Within binary-encounter-Bethe (BEB) theory on Hartree-Fock orbitals with an ωB97M-V threshold, gaseous RuBr2(CO)3 (name: dibromotricarbonylruthenium) (remark: not checked against measurements) is found to have a total EI cross section (10 eV) of 0.133 Å².

a bilayer of PtSSe (Se-Pt-S from the bottom) on HfS2 in AbC BaC stacking (sites lettered from the bottom, anions in capitals, strained to a common lattice) was studied in r2SCAN+rVV10 (remark: not checked against measurements), where its E − E(AbC AcB) equals 16.16 meV per unit cell, its interlayer separation measured between the facing planes of atoms equals 3.187 Å, its electrostatic potential offset between vacuum plateaus (top minus bottom) equals -825.0 mV, its wavenumber of the rigid-layer shear mode equals 11.4 1/cm, its layer-breathing mode (LBM) frequency for rigid layers equals 26.7 1/cm and its net number of electrons transferred per unit area from the lower layer to the upper layer equals 2.24 ×10¹² cm⁻².

Within DFT (PBEsol), interstitial H at the (10-12) twin boundary in WC-type TaN (one solute atom per 0.69 nm²) (remark: not checked against measurements) is found to have a Δ(2γ_int) per solute atom in the Rice-Wang model, solute in the as-cleaved position (negative = embrittling) of -0.57 eV.

An O atom (bonded to 3 Al at 1.83 to 2.06 Å and 1 Sn at 2.18 Å; bonded to the added Sn; 2.0 Å into the amorphous Al2O3 from the interface) at Sn on Ga's site with added H (charge +2; 0.6 Å into the amorphous InGa3Zn2O8 from the interface) in a stack of amorphous Al2O3 on amorphous InGa3Zn2O8 was studied in HSE06 ΔSCF (remark: atoms' shifts narrowly missed their lab check; one small model of the interface; includes a wider rearrangement of the stack; an unsure alignment), where its O 1s binding energy shift relative to the average inside the defect-free amorphous Al2O3 equals 1.00 eV.